DFT results

compound	symmetry	system	functional	remark	result
(110) Zn$_2$ZrSc surface	P4/mmm	t$_{film}$ = 9.2 Å	HSEsol+SOC	-	density of states within about 0.2 eV of the Fermi energy 0.561 states/eV per atom
(100) GaLa$_4$Sb surface	C2/c	t$_{film}$ = 4.1 Å	r2SCAN+SOC	-	specific surface energy 0.99 J/m2
Si4SOSe6	Cm	-	r2SCAN+D3(BJ)	-	formation enthalpy -0.77 eV per atom
Ta5Cu	C2/m	-	SevenNet-l3i5 (machine-learned potential)	doubtful: it relaxed to a cell whose proportions differ from the given one's by over 8%	V/N 17.3 Å^3/atom
Mg5AgZn2	I4/mcm	Cd substituting for Zn, 25% Cd	N12	-	density of states within about 0.4 eV of the Fermi energy 0.327 states/eV per atom
tungstic oxide (WO$_3$)	P$\bar{4}$2$_1$m	$\mathrm{Ru_{W}}$ center, 1 in every 8 substituted	PBEsol	-	calculated electronic gap between occupied and empty levels 0.000 eV
(11$\bar{2}$0) Ti$_3$HfC$_2$N$_2$ surface	R3m	t$_{film}$ = 4.6 Å	r²SCAN	-	⟨d$_{NN}$⟩ 2.059 Å; slab thickness d between the centres of the outermost atoms 3.236 Å; smallest interatomic separation 1.924 Å
(110) inverse Heusler GaNiFe$_2$ surface	-	t$_{film}$ = 8.0 Å	PBEsol	-	density of states within about 0.2 eV of the Fermi energy 0.748 states/eV per atom; spin polarization near E$_F$ -33.37 %; maximum local spin moment 2.760 μ_B
zinc telluride (ZnTe)	-	$\mathrm{P_{Zn}}$ center, 1 in every 16 substituted	HSE06	-	substitutional energy 4.27 eV
Al$_2$Mn$_2$LaC	P4/mmm	$\mathrm{Va_{La}}^{0}$ center, 24-site supercell	PBEsol	-	density of states within about 0.4 eV of the Fermi energy 0.609 states/eV per atom; spin polarization near E$_F$ -26.92 %; maximum local spin moment 1.077 μ_B
Mo$_2$NbTi	P4/mmm	$\mathrm{Pb_{Mo}}$ center, 1 in every 16 substituted	r2SCAN-L	doubtful: it includes the strain energy of another functional's geometry	substitutional energy 0.39 eV
(100) PdLaGeN surface	P4/nmm	t$_{film}$ = 3.9 Å	r2SCAN+SOC	doubtful	work function Φ 2.81 eV
Tl5F3Br2	C2/m	-	PBEsol	-	smallest interatomic separation 2.485 Å
(100) TiGeO$_4$ surface	I$\bar{4}$m2	t$_{film}$ = 5.6 Å	HSE06	-	calculated energy gap 4.00 eV
Pb$_2$As$_3$O$_6$Br	P2$_1$/m	$\mathrm{Cl_{Br}}$ center, 1 in every 4 substituted	r²SCAN	-	substitutional energy -0.19 eV
Zr$_4$CN$_3$	P4/mmm	-	r²SCAN	-	calculated energy gap 0.00 eV
Nb$_4$TaSr$_2$CO$_8$	C2	pair in the far arrangement	HISS	doubtful: it includes the strain energy of another functional's geometry	pair binding energy (negative = bound) 0.609 eV
PdRhScMg	-	(110)-cut slab, approx. thickness 11 Å, Li instead of the outermost Mg	r²SCAN	-	density of states within about 0.2 eV of the Fermi energy 0.424 states/eV per atom
(100) Pt$_2$FeTa surface	I4/mmm	t$_{film}$ = 3.8 Å	HSE06	-	calculated energy gap 0.00 eV
(100) InPd$_7$Ge$_2$ surface	I4/mmm	t$_{film}$ = 6.0 Å	PET-OMAD-S (machine-learned potential)	-	specific surface energy 1.47 J/m2
MgPt6Al	P4/mmm	neutral Al vacancy, 32-atom cell	r²SCAN	-	density of states within about 0.4 eV of the Fermi energy 0.713 states/eV per atom
Sc5RhAg4	P4/mmm	(101) surface, 9.7 Å film	optB88-vdW	-	work function Φ 3.68 eV
GaIn$_6$As$_5$Sb$_2$	Cm	$\mathrm{Al_{In}}$ center (site 1 of 6), 1 in every 18 substituted	r²SCAN	-	calculated electronic gap between occupied and empty levels 0.000 eV
Sc$_4$CS$_3$	Cmmm	-	HSE06	doubtful: it includes the strain energy of another functional's geometry	formation enthalpy -1.80 eV per atom